crystal & symmetry & case & functional & remark & ionization potential (IP) [eV] & expt. \\
\hline
Hf2ZrS6 & R-3, rhombohedral & sheet, 2 layers & r2SCAN+rVV10 & - & 6.7 & - \\
rock-salt NaH(110) surface & - & 10.2 Å film & HSE06 & - & 4.9 & - \\
cubic Rb2Se(111) surface & - & 4.6 Å film & PBE & - & 3.0 & - \\
CdI2-type PtO2 & - & sheet, 3 layers & PBE+D3(BJ) & - & 6.9 & - \\
In2GaSbAs2 & P3m1 & (11-20) surface, 8.8 Å film & PBE+D3(BJ) & - & 4.8 & - \\
3R-MoSSe & R3m & sheet, 2 layers & LDA & doubtful & 5.8 & - \\
bronze-phase TiO2(100) surface & - & 17.3 Å film & HSE06 & - & 8.5 & TiO2 (phase not stated): ionisation energy 7.3 eV \\
BaNCSCl & P21/m & (010) surface, 9.3 Å film & HSE06@PBE & - & 6.4 & - \\